Relaxed structures from a DFT study of Mg on Zn's site at the Zn core of the 30° Shockley partial in ZnS (F-43m)

They can include metastable forms and reference structures, such as a clean host or a free molecule. Learned potentials proposed many of the starting structures, and made any amorphous part.

The defect in the perfect supercell (MgS288Zn287, charge +2), relaxed in r2SCAN:
576
Lattice="19.8046 -18.672 0 19.8046 18.672 0 0 0 15.2456" pbc="T T T"
S 19.805 -16.339 0
Zn 22.005 -15.562 0
S 15.404 -13.224 0
S 22.003 -13.228 0
Zn 24.203 -12.451 0
Zn 17.604 -12.449 0
S 11.003 -10.112 0
S 17.603 -10.114 0
S 24.2 -10.117 0.001
Zn 13.203 -9.337 0
Zn 19.803 -9.338 0
Zn 26.401 -9.34 0.001
S 13.203 -7.002 -0.001
S 19.802 -7.003 0
S 26.384 -7.005 0.007
Zn 8.803 -6.224 0
Zn 15.403 -6.226 0
Zn 22.001 -6.225 0
Zn 28.579 -6.227 0.011
S 8.803 -3.89 0
S 15.404 -3.891 -0.001
S 22.004 -3.89 0
S 28.605 -3.89 0.002
S 35.211 -3.891 -0.001
Zn 4.402 -3.113 0
Zn 11.004 -3.114 0
Zn 17.605 -3.115 0
Zn 24.205 -3.113 0
Zn 30.799 -3.088 0.011
S 4.402 -0.778 0
S 11.004 -0.779 0
S 17.606 -0.78 -0.001
S 24.206 -0.778 -0.001
S 30.803 -0.758 0.006
S 37.41 -0.778 0
Zn 0.001 -0.001 0.001
Zn 6.602 -0.002 0
Zn 13.204 -0.003 0
Zn 19.805 -0.001 0
Zn 26.406 0 -0.001
Zn 33.008 0.006 0.001
S 6.602 2.332 0
S 13.204 2.331 0
S 19.806 2.333 -0.001
S 26.407 2.335 -0.001
S 33.008 2.34 0.001
Zn 8.803 3.108 0.001
Zn 15.405 3.106 0
Zn 22.006 3.111 0
Zn 28.606 3.115 0.001
Zn 35.209 3.114 0
S 8.802 5.442 0
S 15.406 5.44 0
S 22.006 5.446 -0.001
S 28.607 5.449 0
Zn 11.003 6.219 0.001
Zn 17.605 6.222 0
Zn 24.206 6.224 0
Zn 30.807 6.225 0
S 11.003 8.553 -0.001
S 17.606 8.557 -0.001
S 24.207 8.559 -0.001
Zn 13.214 9.31 0.016
Zn 19.806 9.335 0
Zn 26.407 9.336 0
S 19.809 11.67 0
S 26.408 11.671 -0.001
Zn 15.427 12.444 0.016
Zn 22.009 12.447 0
S 22.007 14.782 0
Zn 17.606 15.559 0.001
S 13.245 11.638 0.067
Zn 18.704 -15.562 1.906
S 18.703 -13.227 1.905
S 25.307 -13.226 1.905
Zn 14.303 -12.448 1.906
Zn 20.903 -12.45 1.906
S 14.303 -10.114 1.905
S 20.902 -10.115 1.906
S 27.507 -10.114 1.905
Zn 9.903 -9.336 1.906
Zn 16.503 -9.337 1.906
Zn 23.102 -9.338 1.907
S 9.903 -7.001 1.905
S 16.503 -7.003 1.905
S 23.096 -7.003 1.908
S 29.706 -7.001 1.906
Zn 12.103 -6.225 1.905
Zn 18.703 -6.226 1.906
Zn 25.293 -6.224 1.913
Zn 31.91 -6.227 1.929
S 5.503 -3.889 1.905
S 12.104 -3.891 1.905
S 18.705 -3.891 1.905
S 25.303 -3.889 1.907
S 31.905 -3.89 1.906
Zn 7.703 -3.113 1.906
Zn 14.304 -3.114 1.905
Zn 20.904 -3.113 1.905
Zn 27.503 -3.112 1.907
Zn 34.108 -3.114 1.905
S 1.102 -0.777 1.906
S 7.703 -0.778 1.906
S 14.305 -0.78 1.905
S 20.905 -0.779 1.905
S 27.505 -0.776 1.907
S 34.107 -0.779 1.904
Zn 3.302 0 1.906
Zn 9.903 -0.002 1.906
Zn 16.505 -0.004 1.905
Zn 23.105 -0.001 1.905
Zn 29.702 0.008 1.912
Zn 36.308 -0.001 1.906
S 3.302 2.334 1.906
S 9.903 2.332 1.906
S 16.506 2.33 1.905
S 23.106 2.334 1.905
S 29.705 2.341 1.908
S 36.308 2.334 1.905
Zn 5.502 3.111 1.906
Zn 12.104 3.107 1.906
Zn 18.705 3.11 1.905
Zn 25.306 3.112 1.905
Zn 31.907 3.114 1.907
S 12.104 5.441 1.906
S 18.706 5.444 1.905
S 25.307 5.447 1.905
S 31.907 5.449 1.906
Zn 7.703 6.223 1.905
Zn 14.308 6.207 1.911
Zn 20.906 6.223 1.905
Zn 27.506 6.225 1.906
S 14.314 8.538 1.918
S 20.907 8.558 1.905
S 27.507 8.56 1.905
Zn 9.903 9.335 1.904
Zn 16.509 9.331 1.909
Zn 23.107 9.336 1.905
S 16.523 11.666 1.917
S 23.109 11.671 1.905
Zn 18.718 12.447 1.911
Zn 25.308 12.448 1.905
S 18.708 14.782 1.906
Zn 20.908 15.56 1.906
S 19.805 -16.338 3.811
Zn 22.005 -15.561 3.811
S 15.403 -13.226 3.811
S 22.006 -13.226 3.811
Zn 17.603 -12.45 3.811
Zn 24.206 -12.448 3.811
S 11.002 -10.113 3.811
S 17.603 -10.115 3.811
S 24.206 -10.114 3.811
Zn 13.203 -9.337 3.811
Zn 19.803 -9.338 3.812
Zn 26.406 -9.336 3.811
S 13.203 -7.002 3.811
S 19.801 -7.003 3.812
S 26.404 -7.001 3.812
Zn 8.804 -6.224 3.811
Zn 15.402 -6.226 3.811
Zn 21.999 -6.224 3.814
Zn 28.604 -6.224 3.811
S 8.804 -3.889 3.811
S 15.404 -3.891 3.811
S 22.003 -3.89 3.811
S 28.605 -3.889 3.811
S 35.209 -3.891 3.811
Zn 4.404 -3.111 3.812
Zn 11.004 -3.113 3.811
Zn 17.604 -3.115 3.811
Zn 24.203 -3.111 3.812
Zn 30.806 -3.111 3.812
S 4.403 -0.777 3.811
S 11.004 -0.779 3.811
S 17.606 -0.781 3.81
S 24.204 -0.777 3.811
S 30.806 -0.776 3.812
S 37.409 -0.778 3.811
Zn 0 -0.001 3.812
Zn 6.603 0 3.812
Zn 13.204 -0.003 3.812
Zn 19.805 -0.002 3.811
Zn 26.404 0.001 3.812
Zn 33.008 -0.001 3.811
S 6.603 2.335 3.811
S 13.205 2.331 3.812
S 19.806 2.333 3.81
S 26.405 2.336 3.811
S 33.007 2.334 3.811
Zn 8.803 3.112 3.811
Zn 15.407 3.103 3.813
Zn 22.006 3.111 3.811
Zn 28.605 3.116 3.813
Zn 35.208 3.111 3.811
S 8.803 5.446 3.811
S 15.41 5.436 3.815
S 22.007 5.446 3.81
S 28.606 5.45 3.812
Zn 11.004 6.223 3.811
Zn 17.608 6.219 3.812
Zn 24.206 6.224 3.811
Zn 30.807 6.225 3.812
S 11.004 8.558 3.811
S 17.61 8.554 3.813
S 24.208 8.559 3.81
Zn 13.207 9.33 3.813
Zn 19.809 9.334 3.812
Zn 26.407 9.337 3.811
S 13.209 11.665 3.824
S 19.815 11.668 3.815
S 26.409 11.671 3.811
Zn 15.408 12.446 3.814
Zn 22.013 12.448 3.813
S 22.008 14.783 3.811
Zn 17.605 15.559 3.812
Zn 18.704 -15.561 5.717
S 18.704 -13.226 5.717
S 25.307 -13.225 5.717
Zn 14.302 -12.449 5.717
Zn 20.905 -12.449 5.717
S 14.302 -10.115 5.717
S 20.904 -10.114 5.717
S 27.507 -10.113 5.717
Zn 9.902 -9.336 5.717
Zn 16.502 -9.338 5.717
Zn 23.105 -9.337 5.717
S 9.903 -7.001 5.717
S 16.501 -7.003 5.717
S 23.103 -7.002 5.717
S 29.705 -7.001 5.717
Zn 12.103 -6.225 5.717
Zn 18.701 -6.226 5.717
Zn 25.303 -6.224 5.717
Zn 31.906 -6.224 5.717
S 5.504 -3.889 5.717
S 12.104 -3.891 5.717
S 18.704 -3.891 5.717
S 25.304 -3.889 5.717
S 31.907 -3.889 5.717
Zn 7.704 -3.111 5.717
Zn 14.304 -3.115 5.717
Zn 20.903 -3.113 5.717
Zn 27.505 -3.112 5.717
Zn 34.108 -3.114 5.717
S 1.101 -0.778 5.717
S 7.704 -0.777 5.717
S 14.305 -0.781 5.717
S 20.904 -0.778 5.717
S 27.505 -0.777 5.717
S 34.108 -0.778 5.717
Zn 3.301 0 5.717
Zn 9.904 0 5.717
Zn 16.506 -0.007 5.717
Zn 23.104 0 5.717
Zn 29.706 0.001 5.717
Zn 36.308 -0.001 5.717
S 3.302 2.335 5.717
S 9.904 2.334 5.717
S 16.508 2.327 5.717
S 23.105 2.335 5.717
S 29.706 2.336 5.717
S 36.309 2.334 5.717
Zn 5.502 3.112 5.717
Zn 12.104 3.11 5.717
Zn 18.707 3.108 5.717
Zn 25.305 3.113 5.717
Zn 31.907 3.112 5.717
S 12.105 5.445 5.717
S 18.709 5.442 5.717
S 25.306 5.448 5.717
S 31.907 5.446 5.717
Zn 7.703 6.224 5.717
Zn 14.307 6.218 5.717
Zn 20.908 6.222 5.717
Zn 27.505 6.226 5.717
S 14.309 8.552 5.717
S 20.91 8.556 5.717
S 27.507 8.561 5.717
Zn 9.903 9.336 5.717
Zn 16.508 9.333 5.717
Zn 23.109 9.335 5.717
S 16.511 11.668 5.717
S 23.113 11.67 5.717
Zn 18.71 12.447 5.717
Zn 25.311 12.449 5.717
S 18.707 14.782 5.717
Zn 20.907 15.559 5.717
S 19.805 -16.338 7.622
Zn 22.005 -15.561 7.623
S 15.403 -13.226 7.622
S 22.006 -13.226 7.622
Zn 17.603 -12.45 7.622
Zn 24.206 -12.448 7.623
S 11.002 -10.113 7.622
S 17.603 -10.115 7.622
S 24.205 -10.114 7.622
Zn 13.203 -9.337 7.623
Zn 19.803 -9.338 7.622
Zn 26.406 -9.336 7.623
S 13.203 -7.002 7.622
S 19.801 -7.003 7.621
S 26.404 -7.001 7.622
Zn 8.804 -6.224 7.623
Zn 15.402 -6.226 7.623
Zn 21.999 -6.225 7.62
Zn 28.604 -6.224 7.622
S 8.804 -3.889 7.622
S 15.404 -3.891 7.623
S 22.003 -3.89 7.622
S 28.605 -3.889 7.622
S 35.209 -3.891 7.623
Zn 4.403 -3.111 7.623
Zn 11.004 -3.113 7.623
Zn 17.604 -3.115 7.623
Zn 24.203 -3.111 7.622
Zn 30.806 -3.112 7.622
S 4.403 -0.777 7.622
S 11.004 -0.779 7.622
S 17.606 -0.781 7.623
S 24.204 -0.777 7.622
S 30.806 -0.777 7.622
S 37.409 -0.778 7.623
Zn 0 -0.001 7.623
Zn 6.603 0 7.623
Zn 13.204 -0.003 7.622
Zn 19.805 -0.002 7.623
Zn 26.404 0.001 7.622
Zn 33.008 -0.001 7.623
S 6.603 2.335 7.622
S 13.205 2.331 7.622
S 19.806 2.333 7.623
S 26.405 2.336 7.622
S 33.007 2.334 7.622
Zn 8.803 3.112 7.623
Zn 15.407 3.103 7.621
Zn 22.006 3.111 7.623
Zn 28.605 3.115 7.621
Zn 35.208 3.111 7.623
S 8.803 5.446 7.623
S 15.41 5.436 7.619
S 22.007 5.446 7.623
S 28.606 5.45 7.622
Zn 11.005 6.223 7.623
Zn 17.608 6.219 7.622
Zn 24.206 6.224 7.623
Zn 30.807 6.225 7.622
S 11.004 8.558 7.623
S 17.611 8.554 7.62
S 24.208 8.559 7.623
Zn 13.207 9.33 7.621
Zn 19.809 9.334 7.622
Zn 26.407 9.337 7.623
S 13.209 11.665 7.61
S 19.815 11.668 7.619
S 26.409 11.671 7.623
Zn 15.408 12.446 7.621
Zn 22.013 12.448 7.621
S 22.008 14.783 7.622
Zn 17.605 15.559 7.623
Zn 18.704 -15.562 9.528
S 18.703 -13.227 9.528
S 25.307 -13.226 9.528
Zn 14.303 -12.448 9.528
Zn 20.903 -12.45 9.528
S 14.303 -10.114 9.528
S 20.902 -10.115 9.527
S 27.507 -10.114 9.528
Zn 9.903 -9.336 9.528
Zn 16.503 -9.338 9.528
Zn 23.102 -9.338 9.528
S 9.903 -7.001 9.528
S 16.503 -7.003 9.528
S 23.096 -7.003 9.525
S 29.705 -7.001 9.527
Zn 12.103 -6.225 9.529
Zn 18.703 -6.226 9.528
Zn 25.293 -6.224 9.521
Zn 31.91 -6.228 9.506
S 5.503 -3.889 9.528
S 12.104 -3.891 9.528
S 18.705 -3.892 9.528
S 25.303 -3.889 9.527
S 31.905 -3.89 9.528
Zn 7.703 -3.113 9.528
Zn 14.304 -3.114 9.529
Zn 20.904 -3.113 9.529
Zn 27.503 -3.112 9.528
Zn 34.108 -3.114 9.529
S 1.102 -0.778 9.528
S 7.703 -0.778 9.528
S 14.305 -0.78 9.528
S 20.905 -0.779 9.529
S 27.505 -0.777 9.527
S 34.107 -0.779 9.529
Zn 3.302 0 9.528
Zn 9.903 -0.002 9.528
Zn 16.505 -0.004 9.529
Zn 23.105 0 9.529
Zn 29.702 0.008 9.522
Zn 36.308 -0.001 9.529
S 3.302 2.334 9.528
S 9.903 2.332 9.527
S 16.506 2.33 9.529
S 23.106 2.334 9.529
S 29.705 2.341 9.526
S 36.308 2.334 9.528
Zn 5.502 3.111 9.529
Zn 12.104 3.107 9.528
Zn 18.705 3.11 9.529
Zn 25.306 3.112 9.529
Zn 31.907 3.114 9.527
S 12.104 5.441 9.527
S 18.706 5.444 9.529
S 25.307 5.447 9.528
S 31.907 5.449 9.527
Zn 7.703 6.223 9.529
Zn 14.308 6.207 9.524
Zn 20.906 6.223 9.529
Zn 27.506 6.225 9.528
S 14.314 8.538 9.515
S 20.907 8.558 9.529
S 27.507 8.56 9.528
Zn 9.903 9.335 9.53
Zn 16.509 9.331 9.526
Zn 23.107 9.336 9.529
S 16.523 11.666 9.517
S 23.109 11.671 9.529
Zn 18.718 12.447 9.524
Zn 25.308 12.448 9.529
S 18.708 14.782 9.527
Zn 20.908 15.56 9.528
S 19.805 -16.339 11.433
Zn 22.005 -15.562 11.434
S 15.404 -13.224 11.433
S 22.003 -13.228 11.433
Zn 24.203 -12.451 11.434
Zn 17.604 -12.449 11.434
S 11.003 -10.112 11.434
S 17.603 -10.114 11.434
S 24.2 -10.117 11.433
Zn 13.203 -9.337 11.434
Zn 19.803 -9.338 11.434
Zn 26.401 -9.341 11.433
S 13.203 -7.002 11.434
S 19.802 -7.003 11.434
S 26.384 -7.005 11.426
Zn 8.803 -6.224 11.434
Zn 15.403 -6.226 11.434
Zn 22.001 -6.225 11.434
Zn 28.579 -6.227 11.423
S 8.803 -3.89 11.434
S 15.404 -3.891 11.434
S 22.004 -3.89 11.434
S 28.605 -3.89 11.432
S 35.21 -3.891 11.435
Zn 4.402 -3.113 11.434
Zn 11.004 -3.114 11.434
Zn 17.605 -3.115 11.434
Zn 24.204 -3.113 11.434
Zn 30.799 -3.089 11.424
S 4.402 -0.778 11.434
S 11.004 -0.779 11.434
S 17.606 -0.78 11.434
S 24.206 -0.778 11.434
S 30.803 -0.759 11.427
S 37.41 -0.778 11.433
Zn 0.001 -0.001 11.434
Zn 6.602 -0.002 11.434
Zn 13.204 -0.003 11.434
Zn 19.805 -0.001 11.434
Zn 26.406 0 11.435
Zn 33.008 0.006 11.433
S 6.602 2.332 11.434
S 13.204 2.331 11.434
S 19.806 2.333 11.434
S 26.406 2.335 11.434
S 33.008 2.34 11.433
Zn 8.803 3.108 11.434
Zn 15.405 3.106 11.435
Zn 22.006 3.111 11.434
Zn 28.606 3.115 11.433
Zn 35.209 3.113 11.434
S 8.802 5.442 11.433
S 15.406 5.44 11.434
S 22.006 5.446 11.434
S 28.606 5.449 11.433
Zn 11.003 6.219 11.434
Zn 17.605 6.222 11.434
Zn 24.206 6.224 11.434
Zn 30.807 6.225 11.434
S 11.003 8.553 11.434
S 17.606 8.557 11.434
S 24.207 8.559 11.434
Zn 13.214 9.309 11.418
Zn 19.806 9.335 11.434
Zn 26.407 9.336 11.434
S 13.244 11.638 11.368
S 19.809 11.67 11.434
S 26.408 11.671 11.434
Zn 15.427 12.444 11.419
Zn 22.009 12.447 11.435
S 22.007 14.782 11.434
Zn 17.606 15.559 11.433
Zn 18.707 -15.559 13.34
S 18.704 -13.225 13.339
S 25.299 -13.234 13.339
Zn 14.303 -12.448 13.34
Zn 20.904 -12.449 13.34
S 14.303 -10.113 13.339
S 20.902 -10.115 13.34
S 27.489 -10.132 13.34
Zn 9.903 -9.336 13.34
Zn 16.503 -9.337 13.34
Zn 23.102 -9.338 13.34
S 9.903 -7.001 13.339
S 16.503 -7.003 13.339
S 23.099 -7.003 13.339
S 29.624 -7.033 13.339
Zn 12.103 -6.225 13.34
Zn 18.703 -6.226 13.34
Zn 25.299 -6.225 13.34
Mg 31.905 -6.232 13.34
S 5.503 -3.89 13.339
S 12.104 -3.891 13.339
S 18.705 -3.891 13.339
S 25.305 -3.89 13.34
S 31.906 -3.811 13.341
Zn 7.703 -3.113 13.34
Zn 14.304 -3.114 13.34
Zn 20.904 -3.113 13.34
Zn 27.506 -3.113 13.34
Zn 34.12 -3.09 13.34
S 1.1 -0.779 13.34
S 7.703 -0.779 13.34
S 14.304 -0.78 13.34
S 20.906 -0.779 13.339
S 27.507 -0.778 13.339
S 34.115 -0.76 13.34
Zn 3.3 -0.003 13.34
Zn 9.903 -0.002 13.34
Zn 16.505 -0.004 13.34
Zn 23.106 -0.001 13.34
Zn 29.705 0.007 13.34
Zn 36.316 0.006 13.34
S 3.299 2.331 13.34
S 9.903 2.332 13.34
S 16.506 2.33 13.34
S 23.106 2.334 13.339
S 29.706 2.341 13.339
S 36.311 2.339 13.339
Zn 5.499 3.105 13.34
Zn 12.104 3.108 13.34
Zn 18.705 3.11 13.34
Zn 25.306 3.112 13.34
Zn 31.907 3.115 13.34
S 12.104 5.442 13.34
S 18.706 5.445 13.34
S 25.307 5.447 13.339
S 31.907 5.449 13.339
Zn 7.695 6.209 13.34
Zn 14.305 6.218 13.34
Zn 20.905 6.223 13.34
Zn 27.506 6.225 13.34
S 14.305 8.552 13.34
S 20.906 8.558 13.34
S 27.507 8.56 13.339
Zn 9.882 9.31 13.34
Zn 16.504 9.334 13.34
Zn 23.106 9.335 13.34
S 16.508 11.67 13.34
S 23.109 11.67 13.34
Zn 18.708 12.447 13.34
Zn 25.308 12.448 13.34
S 18.706 14.782 13.34
Zn 20.906 15.558 13.34
